| crystal | space group | system | method | remark | result |
|---|---|---|---|---|---|
| Ti₅ZnAl₂ | C2/m, No. 12 | Cd dopant on an Al site (CdAl), 1 in 8 | HSE | - | substitution energy 1.21 eV |
| Sc2PtPd | Fm-3m | neutral Pd-on-Sc antisite, 32-atom cell, from the pure elements | PET-MAD-S 1.6 (machine-learned potential) | - | defect formation energy 0.48 eV |
| Zr₂TiGeO₈ | C222, No. 21 | neutral Zr-site vacancy (VZr), 48-atom cell, from the pure elements | MACE-MPA-0 (machine-learned potential) | - | defect formation energy 13.34 eV |
| Ti2Co6B | Fm-3m | Pd substituting for Co, 1 in 24 | r2SCAN+rVV10 | doubtful | density of states within about 0.4 eV of the Fermi level 0.381 states/eV per atom; spin polarisation near the Fermi level -48.17 %; net spin moment of the cell 10.74 μB; largest spin moment on one atom 0.874 μB |
| ZnB4O7 | Cmcm | Ge substituting for B (site 1 of 2), 1 in 16 | r²SCAN | - | net spin moment of the cell 1 μB; largest spin moment on one atom 0.371 μB |
| HfP₂S₆ | Fdd2, No. 43 | Te dopant on a P site (TeP), 1 in 8 | r2SCAN+D3(BJ)-ATM | doubtful: it relaxed to a cell whose proportions differ from the given one's by over 8% | calculated widest gap near the Fermi level 1.230 eV; calculated gap between filled and empty levels 0.627 eV |
| SrCaSe₂S₂ | Pnc2, No. 30 | - | GGA-PBEsol | - | volume 23.4 Å³ per atom |
| LaNiSb2 | P4/nmm | - | r²SCAN | - | lattice constant a 4.419 Å; lattice constant c 10.10 Å |